Calculated properties

Q: What does transition-state theory on rev-vdW-DF2//r2SCAN+rVV10 (no better than guessing on published processes) give for the initial uptake of RuO4 after the inhibitor iodoethane (100 Pa; a full layer wherever it stays) on Ru(0001) (bare) versus SiOCH, represented by methylated amorphous SiO₂ with 2.8 Si–CH₃ and 1.4 OH per nm² (precursor pressure of 10 Pa) (remark: this method missed its lab check on sticking probabilities; first steps on ideal surfaces, not a film's selectivity; one patch of a glass that a learned potential made; the slab may have a lower form; this approach missed its lab check on selectivity; uptake on Ru(0001) may be too high; uptake on SiOCH may be too low)?
A: The base-10 logarithm of the uptake rate on Ru(0001) relative to SiOCH at 150 °C is 13.8, the base-10 logarithm of the uptake rate on Ru(0001) relative to SiOCH at 250 °C is 11.9 and the base-10 logarithm of the uptake rate on Ru(0001) relative to SiOCH at 350 °C is 10.6.